At the r²SCAN+rVV10 level, the (100) surface of ScNbSi (P4/nmm) (7.7 Å film) shows a WF of 3.79 eV. At the r2SCAN meta-GGA level, a (001) film of intermetallic VMo (approximately 12 Å thick, {100} in cubic notation, with tungsten replacing the outermost molybdenum) shows a N(E) within ~0.2 eV of EF of 1.190 states/eV per atom. At the r2SCAN meta-GGA level, substitutional F on the O site (F(O)) (site 2 of 3) in orthorhombic CaMg3O4 (calcium magnesium oxide) (Pmmm) (1 out of 16) shows a unit cell dimension a of 3.096 angstrom, a unit-cell edge length b of 4.477 angstrom, a c-axis length of 6.253 angstrom, an average of the 6 shortest interatomic distances from the doping site of 2.291 angstrom and a volume change per atom of 3.011 %. According to HSE12, a (100) slab of tetragonal CdSSe4Zn4 (I-4m2) (6.0 Å thick film) has an electron affinity of 3.38 eV. According to GAM, substitutional Ba on the La site (Ba(La)) in double perovskite La2NaO6Ru (1 out of 8) (remark: not the ground state) has a total spin moment per cell of 11 μ_B and a max. atomic spin moment ms of 1.941 μ_B. At the r²SCAN+SOC level, a neutral Ta antisite on the Ti site (Ta(Ti)) (next to 8 Al and 4 Ti) in monoclinic intermetallic Ti4TaAl5 (P2/m) (relative to the pure elements, supercell of 30 atoms) (remark: doubtful: it includes the strain energy of another functional's geometry) shows a ΔEf of 0.29 eV. At the HSE06 hybrid DFT level, orthorhombic intermetallic CaCoGa4 (Pmma) (remark: doubtful: it includes the strain energy of another functional's geometry) shows a heat of formation of -0.33 eV per atom. At the DFT (PBEsol) level, monoclinic intermetallic Pd5Au (C2/m) shows a N(E) within ~0.4 eV of EF of 1.562 states/eV per atom. At the BLYP level, substitutional Mg on the In site (Mg(In)) in tetragonal intermetallic SrScPt2In (I-4m2) (1 out of 5) shows a N(E) within ~0.4 eV of EF of 0.666 states/eV per atom. According to DFT (PBEsol), substitutional Ag on the Ni site (Ag(Ni)) in tetragonal HfNi2Si2 (hafnium nickel silicide) (I4/mmm) (1 out of 10) has a substitution energy of 2.09 eV. According to r2SCAN meta-GGA, a (010) slab of orthorhombic intermetallic W5Ag3 (Immm) (11.3 Å thick film) has a mean nearest-neighbour distance of 2.668 angstrom, a z_max − z_min of the slab's atomic positions of 9.414 angstrom and a closest atom–atom distance of 2.582 angstrom. At the HSE06 hybrid DFT level, tetragonal VNbW2O10 (vanadium niobium tungsten oxide) (P4mm) (remark: doubtful) shows a calculated largest energy gap near the Fermi level of 1.747 eV. According to DFT (PBEsol), a neutral Si vacancy (site 3 of 3) in CoSi4 (P3121) (30-atom cell) (remark: doubtful: the average over energy may be far from the value at the Fermi level itself, and can even change the other way) has a N(E) within ~0.4 eV of EF of 0.280 states/eV per atom. According to r2SCAN meta-GGA, a neutral He interstitial in La3Te4 (I-43d) (28-atom cell, Te-rich) has a ΔEf of 1.22 eV. At the vdW-DF2 level, a (010) slab of orthorhombic HfCoSi (hafnium cobalt silicide) (Pnma) (9.5 Å thick film) shows a WF of 4.70 eV. According to r²SCAN+SOC, substitutional Zn on the Ga site (Zn(Ga)) in trigonal intermetallic Sc3RuGa2Al3 (P31m) (1 out of 6) has a N(E) within ~0.4 eV of EF of 0.560 states/eV per atom.